DFT results

SOGGA run on Zr3Cr2N5 (C2/m), neutral V_Cr, 30-atom supercell, referenced to the pure elements (remark: doubtful: it includes the strain energy of another functional's geometry) finished: defect formation energy = 0.65 eV
SCAN+rVV10 run on Heusler TaCo2Al, Si_Al, 1 of 8 replaced finished: electronic density of states near the Fermi level (within about 0.4 eV) = 0.176 states/eV per atom, spin polarization around the Fermi energy = 98.84 %, net spin magnetic moment per cell = 17 μB, highest spin moment of any atom = 1.212 μB
LDA run on Zr3TiSe8 (P-3m1) finished: electronic density of states near the Fermi level (within about 0.4 eV) = 0.233 states/eV per atom
HISS+SOC run on AuIn, (001) thin film, ~13 Å thick, outermost In replaced by Sn finished: theoretical energy band gap = 0.00 eV
HSE06 run on Ta4WMo3 (Pmmm), neutral V_Ta (next to 4 Mo and 4 W), 32 atoms per supercell finished: electronic density of states near the Fermi level (within about 0.4 eV) = 0.661 states/eV per atom
HSE06 run on K2SCl4Br2 (I4/m), (101) surface, 5.7 Å film finished: conduction band minimum below the vacuum level = 3.88 eV
MACE-MPA-0 (machine-learned potential) run on LaIr4B4(001) slab (P42/n), 7.9 Å thick film finished: surface energy per unit area = 2.01 J m⁻²
HISS+SOC run on PbGeTeO6(11-20) slab (P312), 5.1 Å thick film finished: theoretical lowest direct bandgap = 5.269 eV
r²SCAN run on In2BiTe (Cmcm) finished: volume per atom = 33.2 A^3/atom
r²SCAN run on Zr5Te4 (I4/m), Ru_Zr (12-fold site), 1 of 15 replaced finished: substitution energy E_sub = 1.14 eV
r²SCAN run on Sr2Ir3CuGa4 (P-4m2), Ca substituting for Sr, 10% Ca finished: lattice parameter along the a axis = 4.288 Å, lattice parameter c = 10.27 Å, mean dopant-site bond length (CN = 16) = 3.292 Å, change in cell volume per atom = -0.500 %
HSE06 run on Ge2Si3C5, 2D slab (remark: doubtful) finished: work function = 4.48 eV
PBEsol run on SrPtO3 (R-3) finished: direction-averaged hole mass mh (harmonic mean) = 4.501 m_e, VRH shear modulus G = 35.96 GPa, E_Hill = 98.96 GPa, C11 = 191.5 GPa, C12 = 144.0 GPa
MACE-MPA-0+D3(BJ) (machine-learned potential) run on InO (I4/mmm) finished: volume per atom = 18.6 A^3/atom
PET-OMat-S (machine-learned potential) run on Nb3Cr3C (Fd-3m), Sc substituting for Nb, 1 in 12 finished: substitution energy E_sub = 0.24 eV
HSE06 run on SrYAgSTe2(010) slab (Cmcm), 21.4 Å thick film finished: average nearest-neighbor distance ⟨dNN⟩ = 2.756 Å, vertical distance between the film's topmost and bottommost nuclei = 19.80 Å, shortest nearest-neighbor distance = 2.575 Å